Simulation summary

According to rVV10, SnGeBi$_{2}$Te$_{5}$ [R3m] (+2.4% axial strain along [1-100] at fixed cross-section) has a frequency of the lowest Γ-point optical mode (negative values denote imaginary frequencies) of 19.98 cm⁻¹.
At the BLYP level, Al4Si [I4/m] shows a density of electronic states g(E) within roughly 0.2 eV on either side of the Fermi level of 0.411 states/eV per atom.
At the DD-PBE0 level, LaFBrI [R3m] shows a calculated smallest valence-to-conduction band gap at the same k-point of 4.933 eV.
At the LDA level, InCsCl$_{2}$ [R-3m] (remark: without LO-TO splitting) shows a highest-frequency Γ mode without LO–TO splitting of 148 cm⁻¹.
At the HSE12s level, NbTa$_{5}$ [Cmmm] shows a calculated bandgap energy of 0.00 eV.
At the PBEsol+DMFT level, PdFe$_{7}$ [Im-3m] shows a highest long-lived on-site d-electron moment in the paramagnetic (PM) phase of 2.320 Bohr magnetons and an instantaneous d-shell moment (maximum over sites) of 2.631 Bohr magnetons.
According to PBEsol, PtSrF [R-3m] has a second-order elastic constant C$_{44}$ of 23.49 GPa, a ν$_{H}$ of 0.334, an isotropic aggregate V$_{P}$ of 3.952 km/s, a v$_{t}$ (polycrystal) of 1.972 km/s and a Debye temperature Θ$_{D}$ from the average sound velocity of 241.4 K.
At the PBEsol level, AgCuCdSnSe4 [I-4] shows a second-order elastic constant C$_{44}$ of 24.25 GPa, a ν$_{H}$ of 0.364, an isotropic aggregate V$_{P}$ of 3.720 km/s, a v$_{t}$ (polycrystal) of 1.720 km/s and a Debye temperature Θ$_{D}$ from the average sound velocity of 195.9 K.